Calculated properties

At the a collision-limit estimate on ωB97M-V//PBE0-D3(BJ) with Lindemann falloff level, the gas-phase reaction WOBr3 → WOBr2 + Br (remark: not checked against measurements; a ground state's spin is unsure) shows a log10 of the upper-bound first-order rate constant (s⁻¹) at 300 °C under 100 Pa of N₂ of -10.6.

At the optB88-vdW//r2SCAN+rVV10 level, the reaction Mo(CO)6 → Mo(CO)5* + CO at a full inhibitor layer of butylamine (bound by BuNH2 → C4H11N*; 1.7 per nm²), less one molecule per cell, on amorphous Si₃N₄, surface groups: 4.3 NH₂/nm² + 4.3 NH/nm² (1.16 nm² supercell) (remark: not checked against measurements; its edge-sharing tetrahedra may be unusually reactive; one patch of a glass that a learned potential made; the slab has a lower form) shows an ETS − E(separated reactants) of 0.38 eV, a barrier height measured from the adsorbed state of 1.15 eV, a change in transition-state energy on inhibition, inhibited minus uninhibited, most favourable site on each surface of -0.05 eV, an energy change of reaction from isolated reactants to adsorbed products of -0.04 eV and an overall energy change of reaction from isolated reactants to isolated products of -0.02 eV.